How well do first-principles methods describe K2TiF6 (Fm-3m)?

Lattice constant a: calculated: HSE06 hybrid DFT 8.406 Å | measured: 8.32 Å (cubic, high-temperature phase, above 300-350 C)